Computed values

At the LDA level, GaAl3N4 [P1] (Cm order with 42% unlike pairs) (remark: doubtful: it includes the strain energy of another functional's geometry) shows an energy relative to the Pm ordering of 0.681 meV/atom.